{"compound": "4H-SiC", "space_group": "P6_3mc", "system": "pair made of a phosphorus-for-carbon substitution and a vanadium-for-silicon substitution, 4H polytype, charge 0, spin 1, on the quasi-cubic site of C and the quasi-cubic site of Si, about C3v symmetry, nucleus: C with 4 Si at 1.87 to 1.89 Å, 4.03 Å from the atom with the most spin, mean of 6 alike", "method": "DD-PBE0 on HSE06 geometries", "¹³C isotropic hyperfine parameter a_iso [MHz]": 3.69, "dipolar ¹³C hyperfine coupling constant T (A∥ = a_iso + 2T) [MHz]": 0.50, "local spin population from Voronoi analysis [electrons]": 0.007}
{"compound": "cubic diamond (C)", "system": "Al(C)-Sn(C) complex, charge 0, spin 1/2, about Cs symmetry, nucleus: C with 4 C at 1.52 to 1.55 Å, 4.19 Å from the atom with the most spin", "method": "r2SCAN on HSE06 geometries", "remark": "in a test radical the isotropic part was over 25% off the all-electron value", "¹³C isotropic hyperfine parameter a_iso [MHz]": 15.5, "dipolar ¹³C hyperfine coupling constant T (A∥ = a_iso + 2T) [MHz]": 1.13}